Simulation summary

C40 TaGe2 | r²SCAN | K0 164 GPa
alpha-Fe6Ga5 | r²SCAN | K0 136 GPa